4H-SiC, silicon-site erbium, 4H polytype, quasi-cubic (k) Si site, charge -1 by PBEsol (partly with r²SCAN force constants) + T-matrix (remark: not checked against measurements; the defect's scattering is probably a little low; a charged defect's resonance can depend on the cell's size; from a small supercell, whose images affect the defect strongly) -> lowest resonant phonon-scattering frequency, sharp or broad, from the scattering phase shifts 2.9 THz